Relaxed structures from a DFT study of these cases:
- C on O's site with added H near the interface of amorphous HfO2 on amorphous In3GaZn2O8
- C on O's site near the interface of amorphous HfO2 on amorphous In3GaZn2O8

They can include metastable forms and reference structures, such as a clean host or a free molecule. Learned potentials proposed many of the starting structures, and made any amorphous part.

A periodic cell (CGa10HHf40In30O159Zn20, charge +2, net moment 1 μB), relaxed in r2SCAN:
261
Lattice="11 0 0 0 11 0 0 0 26.6804" pbc="T T T"
O 7.888 0.993 0.028
In 1.691 9.27 0.227
O 4.326 5.778 0.327
O 5.008 0.05 0.546
Ga 0.814 4.116 0.694
O 3.442 8.316 0.742
In 9.63 1.843 0.946
O 10.481 5.417 0.889
Zn 5.056 1.922 0.977
O 0.356 7.833 1.123
O 6.935 5.34 1.429
Zn 6.892 7.489 1.442
O 7.483 9.634 1.429
O 8.837 7.351 1.625
In 9.638 9.411 1.792
In 1.883 0.989 1.913
O 0.552 2.681 1.917
O 1.909 5.109 1.939
O 0.726 10.241 1.915
In 4.765 9.558 1.985
In 3.649 6.576 2.088
Zn 7.248 0.414 2.165
O 3.508 2.263 2.315
In 8.82 5.292 2.284
Zn 5.878 4.14 2.435
Ga 0.697 6.5 2.379
O 9.244 0.435 2.515
O 6.248 2.252 2.612
O 9.017 3.22 2.738
O 5.362 7.666 2.772
Zn 2.991 3.927 3.122
O 3.126 10.572 3.051
O 2.089 7.365 3.282
O 4.561 5.072 3.465
O 5.867 10.659 3.458
Zn 4.588 1.104 3.585
O 10.504 5.852 3.631
In 1.554 9.292 3.71
In 10.848 3.541 3.883
O 10.257 9.092 3.886
Zn 7.681 2.387 3.981
O 0.582 1.412 4.221
O 7.869 5.657 4.234
In 9.918 0.13 4.579
In 5.761 6.607 4.646
In 9.191 7.399 4.623
O 1.875 3.947 4.788
O 7.953 0.692 4.979
O 7.237 8.117 4.956
O 4.101 1.727 5.31
In 6.561 9.982 5.327
In 2.087 1.974 5.453
O 9.807 3.79 5.647
O 7.101 3.074 5.734
O 3.858 6.971 5.699
O 1.768 9.149 5.763
Ga 8.021 4.686 5.851
In 2.682 5.351 6.246
O 6.235 5.48 6.347
O 4.587 9.889 6.302
O 9.911 7.789 6.521
Ga 3.329 8.523 6.544
O 10.37 10.899 6.575
Zn 5.483 3.531 6.821
Ga 4.208 0.618 6.876
Zn 0.211 9.145 6.927
H 1.679 10.889 6.94
In 7.678 1.396 7.027
O 7.349 10.337 7.23
C 2.227 0.737 7.348
O 5.587 1.585 7.537
O 3.76 4.099 7.466
O 8.686 5.331 7.503
O 1.073 5.411 7.519
In 10.443 4.119 7.658
Ga 9.102 7.079 7.957
O 1.419 1.548 8.078
O 9.24 2.324 8.066
Zn 6.398 6.016 8.173
O 2.878 8.071 8.283
In 10.319 0.458 8.572
O 6.351 4.048 8.79
O 7.509 7.555 8.769
O 0.56 9.693 8.851
Zn 1.489 6.677 9.01
In 6.996 9.661 9.115
O 10.421 6.983 9.264
Zn 5.457 1.271 9.511
In 4.337 4.425 9.519
O 4.902 10.364 9.633
O 7.366 1.178 9.655
In 2.623 9.612 9.707
O 9.077 9.982 9.731
Zn 2.151 2.02 9.753
In 8.042 3.345 9.756
O 10.097 4.215 9.796
O 5.292 6.369 9.844
O 4.051 2.435 10.024
O 2.664 5.572 10.252
Ga 10.529 8.756 10.266
O 10.507 1.197 10.499
O 1.356 7.959 10.714
O 2.382 0.361 10.781
Ga 9.832 5.886 10.789
In 7.041 7.039 11.015
O 8.042 5.227 11.155
In 3.815 7.079 11.192
O 6.643 9.071 11.158
In 8.589 0.537 11.254
O 9.197 7.637 11.334
O 1.659 2.91 11.359
Ga 5.15 10.087 11.612
In 10.59 3.011 11.667
O 3.569 9.053 11.658
O 8.495 2.663 11.76
Zn 0.819 0.366 11.906
In 3.714 1.946 12.117
O 10.858 9.66 12.065
O 5.526 0.863 12.222
O 4.059 4.072 12.188
In 2.044 4.776 12.179
O 10.885 5.204 12.184
O 5.468 6.736 12.571
In 1.383 8.316 12.815
Zn 8.06 4.196 12.912
O 8.12 10.672 13.045
In 9.176 8.777 13.118
O 10.809 1.468 13.17
O 2.651 6.578 13.184
Ga 5.022 5.104 13.327
O 2.616 0.95 13.582
O 5.228 9.844 13.672
O 6.417 4.051 13.808
O 10.742 7.476 13.87
O 1.211 3.903 13.996
Zn 5.913 8.044 14.016
O 7.759 7.668 14.058
Hf 6.398 0.405 14.252
O 9.216 4.546 14.417
Hf 10.975 5.566 14.416
Zn 3.407 10.333 14.384
Zn 9.787 0.672 14.706
Hf 1.176 1.996 14.731
O 2.263 8.74 14.699
O 4.343 5.294 15.048
O 5.195 1.906 15.071
O 8.094 0.384 15.423
Hf 3.164 6.985 15.404
O 0.5 10.915 15.378
Zn 8.293 6.706 15.584
O 10.432 2.385 15.69
O 4.922 7.982 15.68
Hf 5.838 3.87 15.791
O 1.496 5.91 15.845
O 2.47 2.37 16.235
O 5.855 10.753 16.183
O 9.998 5.935 16.267
O 3.114 10.708 16.31
O 7.489 2.765 16.375
Hf 9.252 3.839 16.45
O 6.973 5.425 16.384
Hf 1.364 9.72 16.696
Hf 4.348 1.191 16.86
O 7.654 7.936 17.049
Hf 5.83 8.932 17.225
Hf 7.804 0.899 17.347
O 4.676 3.381 17.349
O 2.532 7.824 17.306
O 10.815 8.275 17.377
O 0.139 4.1 17.598
Hf 0.648 6.401 17.675
O 9.503 10.674 17.668
Hf 2.02 3.307 17.925
O 8.625 4.632 18.228
O 5.953 1.262 18.326
O 9.243 2.071 18.261
Hf 9.055 8.799 18.34
Hf 7.078 6.012 18.356
O 5.314 7.379 18.431
O 4.503 9.902 18.531
O 7.241 10.021 18.528
O 1.295 10.659 18.485
O 3.366 1.869 18.678
O 2.19 5.176 18.721
O 0.898 2.126 19.135
Hf 10.488 0.557 19.246
Hf 5.242 2.99 19.448
Hf 10.05 3.674 19.448
O 5.981 4.808 19.352
Hf 3.603 8.145 19.364
O 10.678 5.868 19.509
O 8.345 7.183 19.492
O 1.485 7.714 19.737
O 10.012 9.477 20.006
Hf 5.912 10.707 20.047
Hf 2.509 0.663 20.093
O 6.83 2.431 20.511
Hf 1.528 5.778 20.645
O 4.524 1.039 20.733
O 9.827 1.939 20.719
O 3.623 6.58 20.652
O 2.728 9.696 20.732
O 8.726 4.502 20.753
O 5.103 9.045 20.921
O 0.645 0.176 21.013
O 0.498 3.989 21.037
O 4.284 3.689 21.138
Hf 9.292 6.356 21.146
Hf 0.707 9.069 21.191
O 7.354 10.688 21.383
O 2.306 1.919 21.716
O 0.099 6.984 21.887
Hf 7.481 3.483 21.994
Hf 0.328 2.143 22.075
O 8.025 7.631 22.087
Hf 4.395 5.493 22.204
O 6.407 5.21 22.377
O 2.26 5.641 22.539
Hf 4.15 2.152 22.649
Hf 3.907 9.138 22.581
Hf 8.204 9.543 22.662
O 1.96 8.566 22.82
O 10.214 9.416 22.802
O 4.21 0.032 23.118
O 8.846 5.391 23.099
O 6.185 2.369 23.271
O 8.879 2.621 23.293
O 4.8 7.377 23.277
O 4.026 4.059 23.618
O 0.6 0.68 23.726
O 0.436 3.258 23.804
Hf 7.239 6.604 23.783
Hf 1.342 6.874 23.815
O 7.252 8.665 24.255
O 8.593 10.935 24.284
Hf 9.724 4.202 24.523
O 3.209 1.836 24.555
Hf 7.504 1.736 24.702
Hf 10.498 10.259 24.683
O 10.912 5.92 24.898
O 3.71 9.206 24.859
O 6.12 0.213 24.966
O 5.736 5.808 24.988
O 2.792 6.314 25.055
O 0.577 8.508 25.226
Hf 4.115 0.12 25.251
Hf 1.174 1.905 25.254
O 8.063 3.526 25.522
O 8.36 6.306 25.51
Hf 3.856 4.352 25.579
Hf 4.479 7.401 25.574
Hf 7.294 9.879 26.049
O 10.836 0.578 26.211
O 10.604 3.131 26.186
O 9.297 9.151 26.197
O 5.325 3.202 26.314
O 2.176 3.521 26.279
Zn 6.785 4.752 26.284
Hf 10.008 7.124 26.328
O 2.366 0.325 26.497
O 6.011 8.329 26.552

A periodic cell (CGa10HHf40In30O159Zn20, charge +2, net moment 1 μB), relaxed in r2SCAN:
261
Lattice="11 0 0 0 11 0 0 0 26.6804" pbc="T T T"
O 7.897 1.001 0.051
In 1.722 9.301 0.223
O 4.326 5.795 0.349
O 5.019 0.06 0.561
Ga 0.855 4.135 0.73
O 3.45 8.325 0.791
In 9.654 1.855 0.948
O 10.521 5.441 0.917
Zn 5.066 1.938 0.984
O 0.392 7.856 1.153
O 6.965 5.371 1.435
Zn 6.927 7.51 1.48
O 7.488 9.644 1.462
O 8.878 7.37 1.713
In 9.665 9.424 1.813
O 0.576 2.695 1.942
O 0.748 10.282 1.899
In 1.91 1.026 1.972
O 1.94 5.126 2.012
In 4.804 9.575 2.013
Zn 7.257 0.459 2.142
In 3.65 6.58 2.133
O 3.539 2.296 2.299
In 8.847 5.271 2.298
Zn 5.881 4.165 2.412
Ga 0.72 6.519 2.411
O 9.27 0.43 2.514
O 6.263 2.288 2.618
O 9.051 3.203 2.728
O 5.369 7.673 2.799
O 3.152 10.571 3.085
Zn 3.001 3.883 3.258
O 2.074 7.411 3.383
O 4.573 5.072 3.473
O 5.873 10.741 3.471
Zn 4.557 1.171 3.63
O 10.54 5.838 3.656
In 1.573 9.359 3.688
In 10.892 3.495 3.911
Zn 7.697 2.415 3.984
O 10.393 9.123 3.96
O 7.9 5.577 4.248
O 0.687 1.397 4.287
In 9.981 0.2 4.57
In 5.822 6.574 4.629
In 9.283 7.346 4.593
O 7.358 8.08 4.799
O 1.851 3.905 4.86
O 8.014 0.72 4.973
In 6.758 9.944 5.22
O 3.855 1.744 5.308
O 9.796 3.675 5.648
O 7.034 3.053 5.737
O 3.831 6.923 5.658
In 1.856 1.995 5.919
Ga 8.046 4.622 5.88
O 2.01 9.578 6.063
O 4.833 9.658 6.136
In 2.616 5.339 6.255
O 6.264 5.495 6.348
O 9.942 7.734 6.518
Ga 4.235 0.384 6.56
O 10.445 10.909 6.561
Ga 3.594 8.404 6.662
Zn 5.411 3.486 6.791
C 2.356 10.724 6.786
In 7.581 1.367 7.031
Zn 0.088 9.141 7.009
O 7.427 10.287 7.181
O 5.459 1.435 7.399
O 3.741 4.121 7.457
O 8.738 5.23 7.517
O 1 5.503 7.484
H 1.655 10.91 7.586
In 10.545 3.955 7.68
O 0.989 2.251 7.832
Ga 9.113 6.977 7.944
O 9.089 2.303 8.084
Zn 6.371 5.978 8.18
O 2.923 8.029 8.304
In 10.302 0.541 8.533
O 7.513 7.512 8.733
O 6.29 3.989 8.753
O 0.521 9.706 8.853
Zn 1.445 6.649 9.019
In 6.992 9.64 9.068
O 10.394 6.987 9.281
Zn 5.319 1.198 9.378
Zn 1.983 2.081 9.476
In 4.301 4.401 9.529
O 7.226 1.097 9.609
O 4.837 10.286 9.584
In 7.997 3.34 9.723
In 2.604 9.599 9.7
O 9.05 9.983 9.701
O 10.063 4.198 9.801
O 5.271 6.351 9.834
O 3.922 2.39 9.855
O 2.639 5.577 10.235
Ga 10.478 8.762 10.257
O 10.426 1.187 10.48
O 2.257 0.424 10.591
O 1.344 7.967 10.686
Ga 9.797 5.869 10.783
In 7.015 7.03 10.999
O 8.004 5.214 11.139
O 6.617 9.062 11.115
In 8.494 0.523 11.199
O 1.614 2.906 11.235
In 3.786 7.082 11.179
O 9.158 7.629 11.336
In 10.548 2.999 11.632
Ga 5.132 10.073 11.584
O 8.431 2.64 11.716
O 3.53 9.07 11.661
Zn 0.765 0.369 11.837
In 3.579 1.882 11.927
O 10.834 9.65 12.049
O 4.051 4.031 12.081
In 2.019 4.74 12.134
O 5.426 0.848 12.186
O 10.861 5.197 12.175
O 5.436 6.712 12.555
In 1.351 8.3 12.797
Zn 8.036 4.17 12.894
O 8.067 10.669 13.01
O 10.786 1.473 13.142
O 2.617 6.554 13.15
In 9.146 8.78 13.11
Ga 4.986 5.049 13.269
O 2.557 0.912 13.487
O 5.218 9.824 13.661
O 6.392 4.032 13.79
O 10.714 7.463 13.858
O 1.213 3.882 13.958
Zn 5.884 8.014 14.006
O 7.736 7.672 14.061
Hf 6.364 0.399 14.226
Zn 3.379 10.329 14.331
O 9.199 4.53 14.397
Hf 10.962 5.548 14.387
Zn 9.77 0.684 14.68
Hf 1.173 1.975 14.697
O 2.249 8.724 14.672
O 4.317 5.269 14.996
O 5.182 1.897 15.077
O 8.074 0.397 15.392
Hf 3.147 6.969 15.373
O 0.482 10.907 15.36
Zn 8.281 6.697 15.574
O 10.436 2.389 15.667
O 4.906 7.956 15.678
Hf 5.818 3.87 15.775
O 1.484 5.89 15.824
O 2.457 2.35 16.214
O 9.988 5.921 16.245
O 5.852 10.744 16.172
O 3.107 10.701 16.268
O 7.479 2.771 16.369
Hf 9.249 3.83 16.439
O 6.947 5.427 16.378
Hf 1.359 9.715 16.676
Hf 4.338 1.177 16.85
O 7.647 7.928 17.047
Hf 5.821 8.923 17.21
Hf 7.794 0.898 17.325
O 4.654 3.384 17.34
O 2.509 7.811 17.284
O 10.802 8.268 17.368
O 0.135 4.099 17.59
Hf 0.642 6.394 17.653
O 9.491 10.674 17.658
Hf 2.022 3.304 17.902
O 9.241 2.074 18.245
O 8.622 4.635 18.222
O 5.951 1.264 18.319
Hf 7.075 6.01 18.348
Hf 9.048 8.798 18.336
O 5.307 7.382 18.432
O 4.492 9.906 18.517
O 7.232 10.017 18.521
O 1.293 10.66 18.467
O 3.362 1.868 18.67
O 2.184 5.172 18.712
O 0.898 2.13 19.124
Hf 10.488 0.561 19.23
O 5.976 4.807 19.345
Hf 5.237 2.989 19.441
Hf 10.049 3.678 19.44
Hf 3.602 8.149 19.365
O 10.679 5.872 19.505
O 8.339 7.184 19.494
O 1.491 7.721 19.741
O 10.015 9.48 19.999
Hf 5.909 10.705 20.036
Hf 2.506 0.668 20.089
O 6.826 2.437 20.513
Hf 1.53 5.78 20.636
O 3.626 6.578 20.65
O 4.522 1.04 20.731
O 9.828 1.943 20.71
O 2.724 9.705 20.735
O 8.73 4.508 20.761
O 5.09 9.045 20.912
O 0.642 0.184 21.006
O 0.499 3.991 21.036
O 4.294 3.693 21.145
Hf 9.293 6.364 21.144
Hf 0.706 9.075 21.189
O 7.342 10.679 21.386
O 2.309 1.921 21.718
O 0.102 6.992 21.886
Hf 7.481 3.487 21.995
Hf 0.329 2.147 22.072
O 8.032 7.64 22.101
Hf 4.402 5.502 22.207
O 6.417 5.22 22.391
O 2.263 5.647 22.537
Hf 3.909 9.146 22.584
Hf 4.154 2.159 22.651
Hf 8.205 9.553 22.673
O 1.963 8.577 22.828
O 10.216 9.43 22.807
O 4.22 0.034 23.13
O 8.86 5.404 23.117
O 6.192 2.372 23.282
O 8.882 2.63 23.298
O 4.798 7.391 23.285
O 4.037 4.072 23.626
O 0.615 0.688 23.735
O 0.445 3.262 23.808
Hf 7.258 6.613 23.8
Hf 1.358 6.879 23.816
O 7.264 8.672 24.274
O 8.601 10.945 24.299
Hf 9.745 4.208 24.53
O 3.222 1.849 24.56
Hf 7.51 1.748 24.714
Hf 10.508 10.273 24.688
O 10.928 5.933 24.91
O 3.703 9.217 24.896
O 6.133 0.219 24.984
O 5.751 5.828 25.008
O 2.808 6.325 25.059
O 0.585 8.519 25.244
Hf 4.126 0.133 25.264
Hf 1.191 1.92 25.266
O 8.088 3.533 25.538
O 8.383 6.333 25.54
Hf 3.879 4.367 25.59
Hf 4.488 7.413 25.605
Hf 7.306 9.884 26.07
O 10.84 0.599 26.208
O 10.636 3.159 26.207
O 9.311 9.161 26.229
O 5.355 3.217 26.318
O 2.199 3.541 26.297
Zn 6.816 4.771 26.293
Hf 10.044 7.136 26.346
O 2.382 0.358 26.513
O 6.026 8.336 26.58

A periodic cell (CGa10HHf40In30O159Zn20, charge +2, net moment 1 μB), relaxed in r2SCAN:
261
Lattice="11 0 0 0 11 0 0 0 26.6804" pbc="T T T"
O 7.901 0.979 0
In 1.7 9.229 0.223
O 4.361 5.707 0.344
O 5.04 0.006 0.512
Ga 0.866 4.122 0.737
O 3.431 8.235 0.734
In 9.643 1.874 0.92
O 10.46 5.394 0.884
Zn 5.069 1.904 0.962
O 0.34 7.834 1.149
O 7.012 5.313 1.437
Zn 6.889 7.41 1.421
O 7.434 9.649 1.438
O 8.825 7.357 1.643
In 9.605 9.415 1.743
In 1.935 0.976 1.86
O 0.586 2.615 1.907
In 4.806 9.483 1.922
O 0.711 10.263 1.867
O 1.88 5.14 1.952
Zn 7.201 0.469 2.061
In 3.607 6.456 2.118
O 3.571 2.209 2.222
In 8.887 5.276 2.345
O 9.21 0.449 2.441
Zn 5.887 4.142 2.399
Ga 0.709 6.51 2.425
O 6.394 2.29 2.464
O 5.346 7.612 2.747
O 9.159 3.229 2.839
O 3.134 10.492 3.006
O 2.095 7.403 3.324
O 5.812 10.678 3.447
O 4.644 5.079 3.501
Zn 3.342 3.58 3.609
In 1.489 9.313 3.641
Zn 4.387 0.94 3.661
O 10.481 5.975 3.681
Zn 7.66 2.464 3.927
In 0.117 3.406 3.903
O 10.223 9.162 3.869
O 0.718 1.242 4.296
O 7.917 5.68 4.319
In 9.877 0.196 4.434
In 5.769 6.632 4.634
In 9.167 7.471 4.591
O 1.896 4.055 4.751
O 4.229 2.325 4.898
O 7.207 8.196 4.886
O 7.957 0.755 4.957
In 6.6 10.077 5.239
O 7.253 3.236 5.694
O 10.065 3.619 5.673
Ga 8.475 4.613 5.743
O 3.752 7.066 5.705
O 1.62 9.414 5.771
In 1.385 0.833 6.202
In 2.65 5.314 6.18
O 4.107 10.255 6.349
O 10.422 0.023 6.534
O 6.142 5.791 6.468
O 9.787 7.863 6.537
Ga 3.108 8.549 6.532
Ga 4.047 2.174 6.666
C 3.465 0.227 6.997
In 7.637 1.463 6.96
Zn 5.91 3.96 6.986
Zn 0.075 9.149 7.004
O 7.111 10.421 7.195
O 3.829 3.944 7.335
O 8.864 5.229 7.442
O 5.67 1.925 7.489
O 1.142 5.431 7.558
In 10.677 3.916 7.729
O 0.952 2.052 7.934
Ga 9.08 6.974 7.947
H 3.242 0.006 8.05
O 9.098 2.336 8.115
Zn 6.128 6.406 8.202
O 2.79 8.127 8.273
In 10.278 0.571 8.629
O 7.541 7.605 8.797
O 0.526 9.785 8.829
O 6.346 4.272 8.925
Zn 1.471 6.682 9.018
In 6.996 9.723 9.133
Zn 5.352 1.218 9.33
O 10.404 7.015 9.258
Zn 1.971 2.049 9.547
O 7.247 1.127 9.676
In 8.027 3.393 9.75
In 4.357 4.426 9.655
O 9.057 10.031 9.698
O 4.869 10.336 9.662
O 3.928 2.404 9.84
O 10.094 4.222 9.82
In 2.58 9.61 9.757
O 5.218 6.51 9.893
O 2.666 5.596 10.248
Ga 10.48 8.791 10.252
O 10.42 1.218 10.568
O 2.275 0.429 10.668
O 1.333 7.992 10.706
Ga 9.828 5.911 10.788
In 7.03 7.071 11.05
O 8.043 5.274 11.182
O 6.649 9.102 11.18
In 8.493 0.58 11.273
O 1.628 2.918 11.275
In 3.754 7.122 11.27
O 9.195 7.676 11.332
Ga 5.145 10.103 11.628
O 8.435 2.699 11.744
In 10.554 3.039 11.696
O 3.52 9.115 11.707
Zn 0.776 0.397 11.914
In 3.597 1.884 11.945
O 4.09 4.06 12.05
O 10.835 9.681 12.06
O 5.441 0.881 12.238
In 2.03 4.752 12.153
O 10.885 5.235 12.185
O 5.436 6.725 12.588
In 1.327 8.33 12.828
Zn 8.036 4.226 12.92
In 9.146 8.803 13.123
O 8.082 10.689 13.057
O 10.768 1.502 13.187
O 2.602 6.572 13.16
Ga 5 5.06 13.292
O 2.553 0.927 13.505
O 5.222 9.838 13.679
O 6.394 4.034 13.808
O 10.703 7.488 13.883
O 1.211 3.894 13.968
O 7.743 7.648 14.034
Zn 5.899 8.035 14.033
Hf 6.358 0.422 14.264
Zn 3.38 10.339 14.346
O 9.221 4.529 14.406
Hf 10.968 5.571 14.409
Zn 9.766 0.689 14.728
Hf 1.17 1.988 14.727
O 2.252 8.729 14.687
O 4.302 5.27 15.002
O 5.17 1.912 15.097
O 8.065 0.408 15.426
Hf 3.149 6.982 15.399
O 0.481 10.906 15.361
Zn 8.279 6.711 15.583
O 10.441 2.389 15.702
O 4.909 7.961 15.688
Hf 5.812 3.876 15.799
O 1.482 5.904 15.836
O 2.458 2.366 16.229
O 5.83 10.746 16.178
O 9.984 5.934 16.254
O 3.095 10.71 16.275
O 7.474 2.783 16.379
Hf 9.249 3.84 16.45
O 6.938 5.443 16.378
Hf 1.352 9.716 16.69
Hf 4.325 1.181 16.867
O 7.646 7.945 17.039
Hf 5.818 8.933 17.226
O 2.515 7.821 17.292
Hf 7.79 0.913 17.354
O 4.642 3.397 17.355
O 10.802 8.276 17.371
O 0.136 4.111 17.595
Hf 0.64 6.401 17.677
O 9.488 10.682 17.665
Hf 2.02 3.311 17.921
O 8.619 4.644 18.218
O 5.939 1.266 18.319
O 9.236 2.083 18.252
Hf 9.046 8.804 18.339
Hf 7.07 6.017 18.355
O 5.306 7.386 18.435
O 4.483 9.911 18.522
O 7.227 10.024 18.525
O 1.29 10.663 18.47
O 3.355 1.865 18.676
O 2.183 5.181 18.717
O 0.89 2.13 19.125
Hf 10.484 0.561 19.239
O 5.975 4.81 19.348
Hf 5.234 2.992 19.447
Hf 10.048 3.68 19.445
Hf 3.595 8.148 19.373
O 10.671 5.871 19.506
O 8.338 7.188 19.489
O 1.478 7.714 19.731
O 10.012 9.48 19.998
Hf 5.902 10.703 20.048
Hf 2.504 0.657 20.093
O 6.827 2.429 20.498
Hf 1.522 5.778 20.648
O 4.518 1.037 20.729
O 9.821 1.94 20.712
O 8.718 4.505 20.744
O 3.615 6.582 20.656
O 2.718 9.692 20.733
O 5.09 9.037 20.91
O 0.638 0.175 21.004
O 0.493 3.989 21.032
O 4.274 3.685 21.13
Hf 9.285 6.356 21.149
Hf 0.699 9.066 21.196
O 7.344 10.678 21.381
O 2.3 1.916 21.709
O 0.096 6.981 21.884
Hf 7.483 3.475 21.989
Hf 0.323 2.134 22.073
O 8.02 7.629 22.089
Hf 4.393 5.486 22.204
O 6.406 5.198 22.372
O 2.255 5.636 22.539
Hf 4.148 2.147 22.643
Hf 3.905 9.115 22.586
Hf 8.197 9.543 22.668
O 1.959 8.554 22.822
O 10.21 9.412 22.798
O 4.193 0.015 23.105
O 8.847 5.385 23.099
O 6.182 2.363 23.253
O 8.875 2.619 23.292
O 4.808 7.352 23.272
O 4.023 4.051 23.611
O 0.599 0.674 23.715
O 0.44 3.251 23.799
Hf 7.235 6.597 23.783
Hf 1.347 6.861 23.829
O 7.241 8.657 24.256
O 8.594 10.932 24.275
O 3.218 1.831 24.548
Hf 9.735 4.196 24.527
Hf 7.492 1.737 24.703
Hf 10.496 10.26 24.684
O 6.123 0.198 24.932
O 10.911 5.914 24.901
O 3.736 9.175 24.854
O 5.745 5.784 24.993
O 2.794 6.288 25.066
Hf 4.119 0.101 25.232
Hf 1.18 1.907 25.248
O 0.57 8.498 25.23
O 8.098 3.51 25.541
O 8.356 6.307 25.509
Hf 3.889 4.295 25.584
Hf 4.473 7.359 25.592
Hf 7.273 9.871 26.044
O 10.832 0.591 26.193
O 5.385 3.127 26.231
O 10.644 3.147 26.192
O 9.282 9.147 26.202
O 2.2 3.492 26.29
Zn 6.815 4.738 26.288
Hf 10.006 7.095 26.35
O 2.373 0.28 26.463
O 6.008 8.299 26.565
